Computed values

Q: What does DFT (r2SCAN) give for the 197Au Mössbauer spectrum of Au1 Sb1 [No. 225]?
A: The Au quadrupole splitting is 0.00 mm/s.

Q: What does DFT (r2SCAN) give for the 197Au Mössbauer spectrum of Ag2AuGe [F-43m]?
A: The Au quadrupole splitting is 0.00 mm/s.

Task: estimate the DFT (r2SCAN) result for the 197Au Mössbauer spectrum of Au1 Fe4 Nb1 [No. 216].
Answer: Au quadrupole splitting 0.00 mm/s